LDA on r²SCAN+rVV10 geometries gives (0001)-oriented wurtzite ZnO between shorted (111)-oriented iridium electrodes (ferroelectric: 8 cation layers, single domain, electrodes: FCC Ir strained to the ferroelectric, interfaces: abrupt) (remark: the same calculation in r2SCAN+rVV10 missed its lab check; carriers spilled into the film in r2SCAN+rVV10, so barriers and fields reflect a pinned band edge, not the interface; includes any change in the interface's bonding) a ΔΦB for electrons (P away from electrode − P toward electrode) of -0.81 eV. RPBE on r²SCAN+rVV10 geometries predicts that (0001)-oriented wurtzite Al0.67Sc0.33N between shorted (111)-oriented iridium electrodes (8 cation layers thick, ordered alloy with minority cations in zigzag chains, fcc Ir strained to match the film, abrupt interfaces, single domain) (remark: the same calculation in r2SCAN+rVV10 missed its lab check; includes any change in the interface's bonding) has a ΔΦB for electrons (P away from electrode − P toward electrode) of -0.42 eV. LDA on r²SCAN+rVV10 geometries gives a shorted capacitor of polar (Pca21) Hf0.5Zr0.5O2 (111) between Ru(0001) electrodes (6 cation planes thick, ordered alloy, at -2% biaxial strain, hcp Ru strained to fit the film, abrupt single-domain model, polarization counted from cubic fluorite) (remark: the same calculation in r2SCAN+rVV10 missed its lab check; includes any change in the interface's bonding) a ΔΦB for electrons (P away from electrode − P toward electrode) of -0.20 eV. RPBE on r²SCAN+rVV10 geometries gives (0001)-oriented wurtzite AlN between shorted (111)-oriented aluminum electrodes (ferroelectric: 8 cation layers, single domain, electrodes: FCC Al strained to the ferroelectric, interfaces: abrupt) (remark: the same calculation in r2SCAN+rVV10 missed its lab check; an electrode reconstructed; includes any change in the interface's bonding) a ΔΦB for electrons (P away from electrode − P toward electrode) of -0.08 eV.